r2SCAN meta-GGA run on AuPtPdFe [P4mm] finished: second-order elastic constant C11 = 239 GPa, second-order elastic constant C12 = 140 GPa, second-order elastic constant C13 = 170 GPa, second-order elastic constant C33 = 218 GPa, second-order elastic constant C44 = 69.4 GPa, second-order elastic constant C66 = 49.4 GPa
r2SCAN meta-GGA run on Hf2ON2 [Cc] finished: calculated minimum direct band gap with spin-orbit coupling = 2.77 eV
r2SCAN meta-GGA run on InZnPd6Ba2 [R-3] finished: real dielectric function ε1(633 nm) = -1.6, Im(ε) at 633 nm = 13
r2SCAN meta-GGA run on Sn4Au3PdLa2 [P-4m2] finished: real dielectric function ε1(633 nm) = -2.5, Im(ε) at 633 nm = 20
r²SCAN+rVV10 run on YLaSb2 [R-3m] finished: plasma energy ħω_p = 1.62 eV, rms electron group velocity at EF = 5.66 ×10⁵ m/s, ρλ = 108 ×10⁻¹⁶ Ω m²
r2SCAN meta-GGA run on RuZrLi4O6 [C2] finished: calculated electronic band gap = 0.30 eV
r2SCAN meta-GGA run on orthorhombic perovskite SnCdO3 finished: effective mass of electrons along the crystallographic b axis = 0.19 mₑ, electron effective mass along a = 0.20 mₑ, me*[001] = 0.20 mₑ
HSE06 hybrid DFT run on Ti2I3Cl3 [Pm] finished: calculated electronic band gap = 2.28 eV
r2SCAN meta-GGA run on RbCsSbF5 [Cmcm] finished: average electron effective mass = 1.30 mₑ
r2SCAN meta-GGA run on Sn3ZnPd4Y2 [P-4m2] finished: Y 4d contribution to N(EF) in states per eV per Y atom = 0.88, Pd 4d contribution to N(EF) in states per eV per Pd atom = 0.27, Zn 3d contribution to N(EF) in states per eV per Zn atom = 0.011, Sn 5s contribution to N(EF) in states per eV per Sn atom = 0.029, Sn 5p contribution to N(EF) in states per eV per Sn atom = 0.51
r²SCAN+rVV10 run on NpLiKSe3 [P21/m] finished: formation energy from the elements = -1.57 eV/atom
r2SCAN meta-GGA run on Co3WTi4 [P4/mmm] finished: spontaneous magnetization = 0.22 T, Fermi-level spin polarization = 37 %
r2SCAN meta-GGA run on Mg2RhAg [P4/mmm] finished: DOS(EF) = 0.34 per eV per atom
r2SCAN meta-GGA run on LaNaP4O12 [P21/c] finished: lanthanum 5d occupation number per atom = 1.0, occupied La 5d band center relative to the valence band maximum = -3.26 eV, lanthanum 4f occupation number per atom = 0.2, occupied La 4f band center relative to the valence band maximum = -1.96 eV, phosphorus 3p occupation number per atom = 1.1, occupied P 3p band center relative to the valence band maximum = -5.40 eV
r2SCAN meta-GGA run on BeZnS2 [P-4m2] finished: average volume per atom = 16.9 Å³/atom
r2SCAN meta-GGA run on TaTiSi2As2 [P4mm] finished: imaginary part of the interband dielectric function at 3 eV = 24, imaginary part of the interband dielectric function at 5 eV = 16
HSE06 hybrid DFT run on MoTa12O33 [C2] finished: calculated electronic band gap = 3.73 eV
r2SCAN meta-GGA run on CsScV2O7 [C2] finished: r2SCAN-calculated gap in the absence of spin-orbit effects = 3.83 eV
r2SCAN meta-GGA run on Zn2LaCa6 [C2/m] finished: shear modulus G = 12.7 GPa, modulus of elasticity in tension = 32.1 GPa, Poisson ratio = 0.27, mass density = 2.73 g/cm^3, bulk modulus (K) = 23.0 GPa, universal anisotropy index A^U = 0.80
r2SCAN meta-GGA run on MgLa4Si3O13 [P63] finished: formation energy relative to the convex hull = 0.0 meV per atom, crystal binding energy relative to isolated atoms = 6.75 eV/atom, mass density = 5.23 g/cm^3
r²SCAN+U run on Ba2Ti2O5 [Pmmm] finished: spontaneous magnetization = 0.048 T, Fermi-level spin polarization = 53 %
r²SCAN+rVV10 run on Ba2YScTe5 [Cmc21] finished: barium 5p occupation number per atom = 6.0, occupied Ba 5p band center relative to the valence band maximum = -13.09 eV, yttrium 4d occupation number per atom = 1.8, scandium 3d occupation number per atom = 1.6, occupied Sc 3d band center relative to the valence band maximum = -1.89 eV, tellurium 5s occupation number per atom = 1.8
r2SCAN meta-GGA run on SnCuAgF6 [P-31c] finished: plasma energy ħω_p = 1.01 eV, rms electron group velocity at EF = 1.35 ×10⁵ m/s, ρλ = 162 ×10⁻¹⁶ Ω m², lowest free-carrier plasma energy = 0.99 eV, largest principal plasma frequency = 1.03 eV, ρλ product along the best axis = 155 ×10⁻¹⁶ Ω m²
r2SCAN meta-GGA run on Ir3RhSr2Ge4 [P-4m2] finished: incompressibility = 132 GPa